Within PBEsol, ZnAt2 (space group P42/nmc) is found to have a directionally averaged hole effective mass (harmonic mean) of 0.865 m₀.
Within HSE06, TiNi₅ intermetallic (space group Cmmm) is found to have a compression modulus of 209 GPa.
Mn₂CoSn₃ intermetallic (space group Cmmm) was studied in PBEsol (remark: without LO-TO splitting), where its ω_max(Γ) equals 288 cm-1.
Within r2SCAN, Pd₅In intermetallic (space group P6̄m2) is found to have a mean atomic volume of 16 Å3/atom.